Simulation summary

Nb2N (diniobium nitride) in P-31m, keeping the V2N lattice by PBEsol => density of states within about 0.2 eV of the Fermi level 0.297 states/eV per atom
ferrite (iron) by PBE => density of states within about 0.2 eV of the Fermi level 0.956 states/eV per atom, mean Fermi velocity 3.909 10⁵ m/s, spin polarisation near the Fermi level 45.61 %, shear modulus (Hill average) 79.60 GPa, Young's modulus (Hill average) 210.0 GPa, elastic constant C11 275.0 GPa; vs observed: shear modulus 82 GPa (α, 293 K), Young's modulus 197 GPa (298 K), C11 237 GPa (bcc, 250 K)
bismuth-IV, (001) biaxial strain, ε = +1% by optB88-vdW => density of states within about 0.2 eV of the Fermi level 0.516 states/eV per atom
Pt6GeSi2 in P31m, under an applied pressure of 8 GPa by PBEsol => density of states within about 0.2 eV of the Fermi level 0.177 states/eV per atom
MoReS3Se in P3m1 by optB88-vdW => density of states within about 0.2 eV of the Fermi level 0.412 states/eV per atom
CuSn3O4 in P4mm by optB88-vdW => density of states within about 0.2 eV of the Fermi level 0.202 states/eV per atom
NiAs-type MoN in P63/mmc by optB86b-vdW => density of states within about 0.2 eV of the Fermi level 0.471 states/eV per atom, mean Fermi velocity 6.890 10⁵ m/s
NbWS3Se in P3m1 by PBE+D3(BJ) => density of states within about 0.2 eV of the Fermi level 0.455 states/eV per atom
TiNb4N5 in Immm by PBEsol => density of states within about 0.2 eV of the Fermi level 0.363 states/eV per atom
SrGa2Sn in P4/mmm, under an applied pressure of 0.5 GPa by r2SCAN (remark: doubtful) => density of states within about 0.2 eV of the Fermi level 0.494 states/eV per atom, mean Fermi velocity 6.390 10⁵ m/s
BaLaBi2Sb2 in Cm by PBE => density of states within about 0.2 eV of the Fermi level 0.633 states/eV per atom
CaRuN2 in R3m by r²SCAN+rVV10 => density of states within about 0.2 eV of the Fermi level 0.370 states/eV per atom, mean Fermi velocity 3.221 10⁵ m/s